Calculated properties

Crystal	Space group	System	Functional	Relative volume change [%]
Sr2BiSbO6	R-3	at 8 GPa	DFT-r2SCAN	-5.317
TiNbCoSi2	I-4m2, tetragonal	at 5 GPa	DFT-r2SCAN	-3.083
Sc2InAl2N5	R-3m, rhombohedral	at 4 GPa	DFT-r2SCAN	-1.689
Pt2Se3Te	P3m1	at 2 GPa	r2SCAN+D3(BJ)	-4.346